Calculated properties

| crystal | system | method | remark | result |
|---|---|---|---|---|
| gaseous BMe3(NH3) | name: amminetrimethylboron | ωB97M-V//ωB97X-D3(BJ) | - | change in the cation's energy on relaxing from the neutral's geometry -1.10 eV |
| gaseous InMe2(NEt2) | name: (diethylamido)dimethylindium | ωB97M-V//ωB97X-D3(BJ) | - | change in the cation's energy on relaxing from the neutral's geometry -0.57 eV |
| gaseous SiH3(NHMe) | name: (methylamino)silane | ωB97M-V//ωB97X-D3(BJ) | - | change in the cation's energy on relaxing from the neutral's geometry -0.46 eV |
| gaseous RhMe2 | name: dimethylrhodium | ωB97M-V//ωB97X-D3(BJ) | a ground state's spin is unsure | change in the cation's energy on relaxing from the neutral's geometry -0.09 eV |
| gaseous SiF2(OH) | name: difluoro(hydroxo)silicon | ωB97M-V//ωB97X-D3(BJ) | - | change in the cation's energy on relaxing from the neutral's geometry -1.52 eV; change in the anion's energy on relaxing from the neutral's geometry -0.78 eV |
| gaseous AuMe3 | name: trimethylgold | ωB97M-V//ωB97X-D3(BJ) | - | change in the cation's energy on relaxing from the neutral's geometry -0.41 eV; change in the anion's energy on relaxing from the neutral's geometry -0.25 eV |
| gaseous GeMeBr3 | name: tribromo(methyl)germane | ωB97M-V//ωB97X-D3(BJ) | - | change in the cation's energy on relaxing from the neutral's geometry -0.72 eV; change in the anion's energy on relaxing from the neutral's geometry -1.30 eV |
| gaseous Si(CF3)2 | name: bis(trifluoromethyl)silicon | ωB97M-V//ωB97X-D3(BJ) | - | change in the cation's energy on relaxing from the neutral's geometry (the cation is rearranged) -2.60 eV; change in the anion's energy on relaxing from the neutral's geometry -0.31 eV |
| gaseous WCl5(SH) | name: pentachloro(sulfanyl)tungsten | ωB97M-V//ωB97X-D3(BJ) | - | change in the cation's energy on relaxing from the neutral's geometry -0.89 eV; change in the anion's energy on relaxing from the neutral's geometry -0.36 eV |
| gaseous CFBr2 | name: dibromofluoromethyl radical | ωB97M-V//ωB97X-D3(BJ) | - | change in the cation's energy on relaxing from the neutral's geometry -0.89 eV; change in the anion's energy on relaxing from the neutral's geometry -1.37 eV |
| gaseous WH2 | name: tungsten dihydride | ωB97M-V//ωB97X-D3(BJ) | - | change in the cation's energy on relaxing from the neutral's geometry (the cation is rearranged) -0.26 eV |
| gaseous GeCl(OH) | name: chloro(hydroxo)germanium | ωB97M-V//ωB97X-D3(BJ) | - | change in the cation's energy on relaxing from the neutral's geometry -0.60 eV; change in the anion's energy on relaxing from the neutral's geometry -0.26 eV |
| gaseous GeH2Me2 | name: dimethylgermane | ωB97M-V//ωB97X-D3(BJ) | - | change in the cation's energy on relaxing from the neutral's geometry -1.02 eV |
| gaseous LaI2 | name: lanthanum diiodide | ωB97M-V//ωB97X-D3(BJ) | - | change in the cation's energy on relaxing from the neutral's geometry 0.03 eV; change in the anion's energy on relaxing from the neutral's geometry -0.33 eV |
| gaseous SeH(NMe2) | name: (dimethylamido)hydridoselenium | ωB97M-V//ωB97X-D3(BJ) | - | change in the cation's energy on relaxing from the neutral's geometry -1.26 eV |
| gaseous MoBr(CO) | name: bromo(carbonyl)molybdenum | ωB97M-V//ωB97X-D3(BJ) | - | change in the cation's energy on relaxing from the neutral's geometry -0.47 eV; change in the anion's energy on relaxing from the neutral's geometry -0.27 eV |
| gaseous Hf(NEtMe)2 | name: bis(ethylmethylamido)hafnium | ωB97M-V//ωB97X-D3(BJ) | - | change in the cation's energy on relaxing from the neutral's geometry (the cation is rearranged) -0.76 eV |
| gaseous PMe2(NEt2) | name: (diethylamino)dimethylphosphine | ωB97M-V//ωB97X-D3(BJ) | - | change in the cation's energy on relaxing from the neutral's geometry -0.96 eV |
| gaseous Mg(iPr)Cl | name: chloro(isopropyl)magnesium | ωB97M-V//ωB97X-D3(BJ) | - | change in the cation's energy on relaxing from the neutral's geometry -0.69 eV |
| gaseous WF6(NMe3) | name: hexafluoro(trimethylamine)tungsten | ωB97M-V//ωB97X-D3(BJ) | - | change in the cation's energy on relaxing from the neutral's geometry (the cation is in loosely held pieces) -3.10 eV; change in the anion's energy on relaxing from the neutral's geometry (the anion is in loosely held pieces) -0.81 eV |
| gaseous ZnMe(StBu) | name: (tert-butanethiolato)(methyl)zinc | ωB97M-V//ωB97X-D3(BJ) | - | change in the cation's energy on relaxing from the neutral's geometry -0.14 eV |
| gaseous InMe2(StBu) | name: (tert-butanethiolato)dimethylindium | ωB97M-V//ωB97X-D3(BJ) | - | change in the cation's energy on relaxing from the neutral's geometry -0.55 eV |
| gaseous BeBr | name: beryllium monobromide | ωB97M-V//ωB97X-D3(BJ) | - | change in the cation's energy on relaxing from the neutral's geometry -0.11 eV; change in the anion's energy on relaxing from the neutral's geometry -0.11 eV |
| gaseous PdOCl | name: chlorooxopalladium | ωB97M-V//ωB97X-D3(BJ) | spin-contaminated | change in the cation's energy on relaxing from the neutral's geometry -0.03 eV |